First-principles data

A surface Pd atom (bonded to 9 Pd, and to Cl of the adsorbate; level with the adsorbate-free surface's top heavy atom; one of 4 alike) beside reacted SiCl4 (split into Cl3Si (on Pd) and Cl (on Pd)) on clean Pd(111) surface (coverage 0.95 per nm²) was studied in PBEsol ΔSCF on r²SCAN+rVV10 geometries (remark: its lab check passed, but had no case like this; other products may be lower), where its binding energy of the Pd 3d5/2 photoemission line (zero at the Fermi level, calibrated using one measured line) equals 334.99 eV and its XPS chemical shift of Pd 3d5/2 from the substrate component equals -0.09 eV.